DFT results

r2SCAN on r2SCAN+rVV10 geometries gives reacted H2 (split into 2 × H (on Rh)) on uncovered (111) face of rhodium (coverage 1.01 × 10¹⁴ cm⁻²) (remark: other products may be lower) an adsorbate-modified work function of 5.18 eV.